Crystal; Symmetry; System; Functional; Remark; Result; experimental value
Hf4 O1; Cmce; (041) surface plane; r²SCAN+rVV10; -; surface energy γ 2.2 J m-2; -
Ni1 P1 Zr2; P2_1/m; (10-1) surface plane; the study of adsorption in HSE06+D4 (starting from r²SCAN's structures); -; "energy of adsorption of COOH from the D4-corrected HSE06 hybrid functional -3.01 eV; E_ads(COOH) − E_ads(HCOO) (HSE06+D4) 1.22 eV; energy of adsorption of HCOO from the D4-corrected HSE06 hybrid functional -4.23 eV"; -
Pd1 Se2; Pa-3; -; r2SCAN meta-GGA; -; bulk modulus 91 GPa; -
Au11 In1 Sr1; C2/m; -; r2SCAN meta-GGA; -; ΔEf -0.2 eV atom⁻¹; -
Cd1 Se3 Zn2; Cc; lithium replacing zinc; a hydrogen-like model (on r²SCAN+rVV10's band mass); a hydrogen-like estimate; "acceptor ionization energy 0.08 eV; depth of the defect's deepest level from the nearer band edge 0.08 eV"; -
Ba3PbTa2O9; P-3m1; -; r2SCAN meta-GGA; -; magnetic moment per atom 0.0 μ_B/atom; -
spinel CdIn2O4; Fd-3m; -; HSE06 hybrid DFT; -; magnetic moment per atom 0.0 μ_B/atom; -
Al1 Cu3; P4/nmm; (111) surface plane; r2SCAN meta-GGA; -; WF 4.5 eV; -
Sb1 Te2; P-3m1; -; rev-vdW-DF2; -; "density 6.55 g/cm³; energy above the convex hull of competing phases 59 meV/atom; total density of states (TDOS) at EF 0.67 per eV per atom"; -
Cu2BeSnS4; I-4; -; r2SCAN meta-GGA; -; magnetic moment per atom 0.0 μ_B/atom; -
Ba2 In1 Se5 Sm1; Cmc2_1; -; r²SCAN+rVV10; -; bulk modulus 40 GPa; -
B1 Hf1; Cmcm; -; r²SCAN+rVV10; -; "density 12.26 g/cm³; atomisation energy per atom 7.29 eV atom⁻¹; total density of states (TDOS) at EF 0.39 per eV per atom"; B1 Hf1 (cubic, Fm-3m): density = 12.8 g/cm³
As4 S2 Se1; R-3m; -; r²SCAN+D4; -; ΔEf 0.0 eV atom⁻¹; -
Ga2 N4 Sr3; Pnna; -; HSE06 hybrid DFT; -; computed Eg (direct) 2.76 eV; -
Ge2 Te3; C2/m; -; r²SCAN+rVV10; -; atomic volume 35 A^3/atom; -
Y8Sc18SnN27; P-3m1; -; r²SCANh; -; ΔEf -2.0 eV atom⁻¹; -
I4 K2 Zn1; P2_1/m; -; r²SCAN+rVV10; -; atomic volume 40 A^3/atom; -
Ba1 Ca1 Pb1; Pnma; -; r²SCAN+rVV10; -; bulk modulus 29 GPa; -
alpha-cristobalite SiO2; -; -; r²SCAN (on a learned potential's structures, which DFT didn't relax again where its forces were small, with any size correction from that potential's own relaxations); here with no correction for the supercell's size; interstitial Cu migration barrier along the lowest-energy path 0.139 eV; -
Bi5 La3 Mg1; P6_3/mcm; (11-20) surface plane; GGA-PBEsol; -; WF 3.7 eV; -
Cu1 Ga2 Nb1; P4/mmm; -; r²SCAN+rVV10; -; "G 88 GPa; tensile modulus 223 GPa"; -
Cu2 Se3 Si1; Cc; -; derived from HSE06, and from the study of doping limits (r²SCAN+rVV10, against HSE06's band edges); -; energy span from the hole-doping limit to the electron-doping limit 1.17 eV; -
cubic spinel ZnIn2O4; -; -; r2SCAN meta-GGA; -; atomic volume 13 A^3/atom; -
As1 Ta3; P4_2/nbc; NSP calculation; r2SCAN meta-GGA; -; ΔEf -0.4 eV atom⁻¹; -
Mg4ZnO5; I4/m; -; the RPA on the rivals' mixture (on r²SCAN's orbitals); -; RPA energy with respect to decomposition products 21 meV/atom; -
Ni2 O8 Te3; C2/c; -; r2SCAN meta-GGA; -; bulk modulus 58 GPa; -
Au1 Ir1 Nb6; Pm-3; (111) surface plane; r2SCAN meta-GGA; -; WF 3.8 eV; -
Al1 Cu3 Se4; I-42m; -; r²SCAN+rVV10; -; bulk modulus 77 GPa; -
RbY3Pt8; R3m; -; r2SCAN meta-GGA; -; "elongation of the equilibrium morphology 1; flatness of the crystal's equilibrium form 1.288; percentage of total facet area from the dominant form in the equilibrium morphology 27 %; Wulff-averaged surface energy 1.07 J m-2; formation energy of a 5-nanometer particle -0.740 eV atom⁻¹; sphericity of the equilibrium crystal shape 0.94"; -
Cu2 Pt3 Sr1; P6/mmm; -; r2SCAN meta-GGA; -; "elongation of the equilibrium morphology 1.1; flatness of the crystal's equilibrium form 1; percentage of total facet area from the dominant form in the equilibrium morphology 24 %; Wulff-averaged surface energy 1.57 J m-2; formation energy of a 5-nanometer particle -0.377 eV atom⁻¹; sphericity of the equilibrium crystal shape 0.98"; -
ScZr2Ga2; P4/mbm; -; r2SCAN meta-GGA; -; "G 68 GPa; tensile modulus 167 GPa"; -
Ho2 Nb3 Si4; P2_1/c; -; r2SCAN meta-GGA; 4f moments left out; magnetic moment per atom 0.0 μ_B/atom; -